Crystal  Space group  System  Functional  Remark  Energy relative to the R3 order with 70% unlike pairs [meV/atom]
BiLi<sub>2</sub>NbO<sub>6</sub>  R3, #146  R3 order with 40% unlike pairs  DFT (PBE)  doubtful: it includes the strain energy of another functional's geometry  72.33